First-principles data

1. MnHf2Ge2 (C2/m): r²SCAN bandgap calculated with spin–orbit coupling (SOC) 0.00 eV